DFT results

Within r²SCAN ΔSCF on r²SCAN+rVV10 geometries, a Ti atom (in C9H21O6Ti; bonded to 3 O, and to 2 O of the surface) of the adsorbed product of the step O-Ti(OiPr)3* + O3 → O-Ti(OiPr)2(OCMe2-OOOH)* (earlier: Ti(OiPr)4 binds at O-H and loses OiPr as iPrOH) on hydroxylated anatase TiO2(001) slab with 4.7 terminally bound OH per nm² of surface (coverage 0.78 per nm²) (remark: its lab check passed, but had no case like this; the real surface's full reconstruction is left out; its calibration, in a metal, may not carry over; the product may have lower forms; less sure for a transition metal in a compound) is found to have a core-level Ti 2p3/2 binding energy (from the vacuum level of the adsorbate-free surface, calibrated to one measured line) of 462.64 eV.
The reaction O-H* + MoCl5 → O-MoCl4* + HCl at a full inhibitor layer of aniline (bound by aniline + OH* → C6H6N* + H2O; 2.3 per nm²), less one molecule per cell, on hydroxylated m-ZrO2(-111) surface (4.5 bridging OH/nm²) (1.33 nm² cell) was studied in rev-vdW-DF2//r²SCAN+rVV10 (remark: not checked against measurements; its electronic state is in doubt), where its transition-state energy (relative to the separated reactants) equals -1.46 eV, its activation barrier (from the adsorbed state) equals 0.59 eV and its shift of the transition-state energy by the inhibitor (inhibited less uninhibited surface, each at its best site) equals 0.24 eV.
A Zn atom (bonded to 4 O at 1.94 to 2.06 Å) in melt-quenched amorphous InGaZnO4 (quench rate 3 K/ps) (defect-free, quenched sample 3) was studied in LAK on r²SCAN geometries (remark: such values missed their lab check; a learned potential made the glass), where its quadrupole coupling C_Q of ⁶⁷Zn equals -15.3 MHz.
The band of the Si-Cl stretch of Cl bonded to Si (one mode per cell) at the reacting site after the step SiH2Cl2(g) → SiH2Cl* + Cl* (at neighbouring atoms of two dimers in one row (bare Ge and bare Ge)) on otherwise hydrogen-saturated 2×1 silicon (001) surface (2.4 nm² cell) was studied in GGA-PBEsol (remark: not checked against measurements; the product may have lower forms; rough, from few k-points), where its infrared intensity (per cell, summed over both in-plane directions) equals 84 km/mol.
Within r²SCAN, Vac_C–Si_C in C (space group Fd-3m) (in its lowest form at each charge) is found to have a lowest principal value of the elastic dipole (positive if it expands the crystal) (charge -2, Fermi level at the valence band top) of -24.4 eV, a middle principal value of the elastic dipole (positive if it expands the crystal) (charge -2, Fermi level at the valence band top) of 25.4 eV and a highest principal value of the elastic dipole (positive if it expands the crystal) (charge -2, Fermi level at the valence band top) of 25.4 eV.
Within r²SCAN, an O atom (bonded to 2 In, 1 Ga and 1 Zn at 1.90 to 2.37 Å) in amorphous 4:2:3 indium-gallium-zinc oxide (defect-free, quenched sample 3) (remark: such values missed their lab check; a learned potential made the glass) is found to have a quadrupole coupling C_Q of ¹⁷O of 2.18 MHz and a field-gradient asymmetry η of 0.68.
single-layer MoSe2 stacked on polar single-layer Ga2Se3 with the α-In2Se3 structure (2×2 on √3×√3 cells, rotated by 30°, the polar layer strained to fit, the polar layer's dipole away from MoSe2, which lies on its sixfold side) was studied in r²SCAN+rVV10 (remark: not checked against measurements), where its valence band offset (MoSe2's edge minus the polar layer's) equals 0.847 eV, its valence band edge of MoSe2 relative to the vacuum below the polar layer equals -4.360 eV, its conduction band offset (MoSe2's edge minus the polar layer's) equals 0.964 eV and its conduction band edge of MoSe2 relative to the vacuum below the polar layer equals -2.770 eV.
Within optB88-vdW//rev-vdW-DF2, *SiHBr3 → *SiHBr2 + *Br on t-WSi2(112) (tetragonal phase, Si-terminated) (remark: the same calculation in rev-vdW-DF2 missed its lab check) is found to have an activation barrier from the adsorbed reactant of 0.43 eV and an energy of the transition state relative to the gas-phase reactant of -0.19 eV.
Within r²SCAN+rVV10 on rev-vdW-DF2 geometries, an ordered monolayer of the phosphonic acid C10H6F17O3P (R-PO(OH)2 → RPO3H* + H*, R = 1H,1H,2H,2H-perfluorodecyl, H* on a surface anion) on WO3(001) (monoclinic, clean surface) (remark: this kind of calculation missed its lab check; at one density or more, protons moved, so the layer isn't quite the equation's product) is found to have a packing density with the lowest energy per molecule (out of 1.84 and 3.69) of 1.84 molecules/nm².
Within GGA-PBEsol, polar orthorhombic (Pca21) ZrO2 with In on 3.12% of the cation sites and Ta on 3.12% of the cation sites (stress-free, one quasi-random Zr30InTaO64 cell, uniform polarization reversal with the polar and spacer layers swapping roles) (remark: not checked against measurements) is found to have an energy of the reversed state relative to the start, with the dopants left in place of -0.4 meV per formula unit and a spontaneous polarization (half the charge switched along c) of 54.2 μC/cm².
polar orthorhombic (Pca21) ZrO2 with Er on 6.25% of the cation sites and compensating vacancies on 1.56% of the O sites (stress-free, one quasi-random Zr30Er2O63 cell, uniform polarization reversal with oxygen crossing the cation planes, through Pbcm) was studied in r²SCAN+rVV10 (remark: not checked against measurements), where its switching barrier equals 133.2 meV per formula unit, its energy of the reversed state relative to the start, with the dopants left in place equals 2.3 meV per formula unit and its spontaneous polarization (half the charge switched along c) equals 66.5 μC/cm².
Within LAK + Landauer transport, the Σ3 (111) symmetric tilt grain boundary about the [11̄0] axis in CsCl-type RuAl, with Cl substituting for Al (solute concentration per unit boundary area: 6.49 nm⁻²) (remark: the same calculation in r2SCAN missed its lab check on pure metals' clean boundaries; the solute changed the boundary's structure; may not be converged) is found to have a specific resistance added to the clean boundary's of 0.76 fΩ m², a specific resistance of 2.29 fΩ m², a mean electron reflection probability of 76.1 % and a Landauer conductance per area of 0.3319 ×10¹⁵ S/m².
the reaction cyclo[C(C(CH)(CH2))CCHC(CH3)CHCH]* + O* → cyclo[C(C(CH)(CH2))CCHC(CH2)CHCH]* + OH* on Ru(10-15) was studied in harmonic transition-state theory on optB88-vdW//rev-vdW-DF2 (remark: the same calculation in rev-vdW-DF2 missed its lab check on barriers), where its log10 of the forward rate constant in s⁻¹ (200 °C, per site at unit coverages) equals -3.9, its log10 of the forward rate constant in s⁻¹ (300 °C, per site at unit coverages) equals -0.9, its log10 of the forward rate constant in s⁻¹ (400 °C, per site at unit coverages) equals 1.1 and its log10 of the backward rate constant in s⁻¹ (300 °C, per site at unit coverages) equals -0.9.
The reaction O-H* + MoO2Cl2 → O-MoO2Cl* + HCl at a full inhibitor layer of ethanol (bound by EtOH + OH* → C2H5O* + H2O; 5.4 per nm²), less one molecule per cell, on amorphous Al2O3 film surface with an areal OH density of 7.2/nm² (1.11 nm² cell) was studied in r²SCAN+rVV10 (remark: one patch of a glass that a learned potential made; the slab has a lower form), where its reacting H-Cl distance at the transition state equals 1.46 Å, its reacting Mo-O distance at the transition state equals 2.12 Å, its reacting O-H distance at the transition state equals 1.33 Å and its reacting Mo-Cl distance at the transition state equals 3.60 Å.
wurtzite GaN with 16.7% Zn and 16.7% Si on the cation sublattice ((0001) film at +2% biaxial strain, one quasi-random Ga32Zn8Si8N48 cell, single domain) was studied in r²SCAN (remark: not checked against measurements), where its piezoelectric constant e33 equals 0.94 C/m², its piezoelectric constant e31 equals -0.17 C/m², its piezoelectric constant e15 equals -0.15 C/m² and its piezoelectric constant e31,f of a clamped film equals -0.41 C/m².
Within LAK on r²SCAN geometries, an O atom (bonded to 2 In and 2 Ga; 2.50 Å from the defect) at an O vacancy holding one H (charge -1; as H on metal; the missing O was bonded to 1 In and 2 Ga; nearest metals Ga at 1.7 Å, In at 1.8 Å, Ga at 2.3 Å, Ga at 3.2 Å and Ga at 3.3 Å) in amorphous 1:4:1 indium-gallium-zinc oxide (remark: such values missed their lab check; a learned potential made the glass; metals trap two of the electrons, and in HSE06 such forms are almost never as stable as charge +1) is found to have a quadrupole coupling C_Q of ¹⁷O of 3.01 MHz.
A full inhibitor layer of methanethiol (bound by MeSH + OH* → CH3S* + H2O) on amorphous HfO2 with 6.7 OH per nm² (1.19 nm² cell, 3.3 molecules per nm²) was studied in r²SCAN+rVV10 (remark: one patch of a glass that a learned potential made), where its mean length of the S-Hf bonds to the surface equals 2.65 Å, its mean Bader charge of a molecule's largest adsorbed fragment equals -0.59 e and its change in the cell's dipole moment from the uninhibited surface (positive if its positive end points outward) equals -0.26 e Å.
wurtzite-type AlN with indium substituted on 41.7% of the cation sites (stress-free, one quasi-random Al28In20N48 cell, single domain) was studied in GGA-PBEsol (remark: the same calculation in r2SCAN+rVV10 missed its lab check), where its piezoelectric constant d33 equals 6.1 pm/V, its piezoelectric constant d31 equals -2.9 pm/V, its piezoelectric constant d15 equals -5.3 pm/V and its piezoelectric constant d33,f of a clamped film (along c) equals 4.20 pm/V.
zinc blende GaN doped with 16.7% Sc on the cation sites (stress-free, one quasi-random Ga40Sc8N48 cell) was studied in GGA-PBEsol, where its lattice constant a equals 4.556 Å.
Within r²SCAN, an Cu atom dissolved interstitially in amorphous Si2N2O (charge +1, Fermi level at mid-gap, mean over cells' lowest sites) (remark: not checked against measurements; a learned potential made the glass; the guest binds to a flaw of the glass in some cells) is found to have a solution energy (against bulk Cu) of 1.63 eV and a solution energy (against a free Cu atom) of -2.27 eV.
Within ωB97M-V//ωB97X-D3(BJ), the gas-phase dissociation GeF4(OMe2)⁻ (in loosely held pieces) → GeF3(OMe2)⁻ (as loosely held pieces) + F (remark: not checked against measurements) is found to have a dissociation energy at 0 K of 2.84 eV.
Cl in place of Al at the Σ = 5 (310) symmetric tilt grain boundary (tilt axis [001]) in θ-CuAl2 (substituting for Al 2.5 Å from the boundary plane, one solute atom per 0.91 nm²) was studied in r²SCAN (remark: not checked against measurements; the solute relaxes over 1 Å off that site), where its segregation energy from a substitutional site in bulk CuAl2 (negative if bound) equals -0.13 eV.
Within TASK on r²SCAN+rVV10 geometries, a shorted capacitor of tetragonal (P4mm) BaTiO3 (001) between Pt(001) electrodes (17 cation planes thick, ending in BaO, at -3% biaxial strain, fcc Pt strained to fit the film, single domain) (remark: the same calculation in HSE06 missed its lab check; an interface reacted) is found to have an electron barrier (interface that the polarization points away from) of 0.67 eV, an electron barrier (interface that the polarization points toward) of 0.96 eV, a hole barrier (interface that the polarization points away from) of 2.05 eV and a hole barrier (interface that the polarization points toward) of 1.76 eV.
Within RPBE, the point defect Re_Al in NiAl intermetallic (space group Pm-3m) (remark: not checked against measurements; it's magnetic in only some functionals) is found to have a formation energy relative to that of Re's most stable site (extreme Ni-rich limit, where a native defect costs no energy) of 0.09 eV, a formation energy relative to that of Re's most stable site (extreme Al-rich limit, where a native defect costs no energy) of 1.90 eV and a formation energy relative to that of Re's most stable site (chemical potentials midway between their two extremes) of 1.00 eV.